Computed values

| Crystal | Space group | Theory | Computed smallest direct gap [eV] |
|---|---|---|---|
| MgScYO₄ | #39 | PBEsol | 3.572 |